- Cu4Mg4NiO9 [Cm], (010) surface: the study of adsorption in HSE06+D4 (starting from r2SCAN's structures) energy of adsorption of OH from the D4-corrected HSE06 hybrid functional 1.34 eV
- RbHfO3 [Pm-3m]: r2SCAN meta-GGA B0 146 GPa
- NaAlSnP2(001) surface [Pnma]: r2SCAN+rVV10 surface energy γ 0.38 J/m^2
- B3AsO6 [P2_13]: r2SCAN+rVV10 volume per atom 16.8 Å^3/atom